DFT results

tetragonal ordered Ba₀.₅Sr₀.₅TiO₃ (space group No. 123), -1.2% uniaxial strain along [100]
functional: PET-OMAD-S (machine-learned potential)
total energy per atom referenced to zero strain: 1.554 meV atom⁻¹
axial stress under uniaxial loading (tensile positive): -3.436 GPa

hexagonal CsHgSb (space group No. 194)
functional: SevenNet-l3i5+D3(BJ) (machine-learned potential)
arithmetic mean of the Voigt and Reuss shear moduli: 11.11 GPa
Hill-averaged Young's modulus: 28.66 GPa
elastic modulus C11: 53.96 GPa
elastic modulus C12: 24.67 GPa
elastic modulus C13: 13.42 GPa
elastic modulus C33: 21.59 GPa